{"formula": "PrPO4 (praseodymium phosphate)", "sg": "P2_1/c, No. 14", "xc": "r²SCAN", "remark": "4f moments left out", "net magnetization [μB per atom]": 0.00}
{"formula": "Lu3Mg2Sb3O14", "sg": "R-3m", "xc": "r²SCAN", "net magnetization [μB per atom]": 0.00}
{"formula": "AlGa2O6Sc", "sg": "R3, No. 146", "xc": "r²SCAN", "net magnetization [μB per atom]": 0.00}
{"formula": "BaIn5Lu4", "sg": "P4/mmm, No. 123", "xc": "PBE", "net magnetization [μB per atom]": 0.00}
{"formula": "CdCl6Pb", "sg": "P312, No. 149", "xc": "r²SCAN+rVV10", "net magnetization [μB per atom]": 0.00}
{"formula": "Ba3OPt", "sg": "P3m1, No. 156", "xc": "r²SCAN+rVV10", "net magnetization [μB per atom]": 0.00}
{"formula": "CO4Sc5", "sg": "I4/m, No. 87", "xc": "r²SCAN", "net magnetization [μB per atom]": 0.00}
{"formula": "CsErS4Si", "sg": "P2_12_12_1, No. 19", "xc": "r²SCAN+rVV10", "remark": "4f moments left out", "net magnetization [μB per atom]": 0.00}
{"formula": "LuInS2", "sg": "R-3m", "xc": "r²SCAN+rVV10", "net magnetization [μB per atom]": 0.00}
{"formula": "K3CuO2", "sg": "I4/mmm", "xc": "r²SCAN+rVV10", "net magnetization [μB per atom]": 0.00}
{"formula": "Rb2PdBr4", "sg": "P4/mmm", "xc": "r²SCAN+rVV10", "net magnetization [μB per atom]": 0.00}
{"formula": "AsCl2Hg2", "sg": "P2_1/c, No. 14", "xc": "r²SCAN", "net magnetization [μB per atom]": 0.00}
{"formula": "CsLi3O2", "sg": "P6_3/mmc, No. 194", "xc": "r²SCAN", "net magnetization [μB per atom]": 0.00}
{"formula": "O7PbW2", "sg": "Cmc2_1, No. 36", "xc": "HSE06+D3", "net magnetization [μB per atom]": 0.00}
{"formula": "double perovskite La2LiNbO6", "xc": "r²SCAN", "net magnetization [μB per atom]": 0.00}
{"formula": "CeOs3ReZr", "sg": "P-3m1, No. 164", "xc": "PBE", "net magnetization [μB per atom]": 0.00}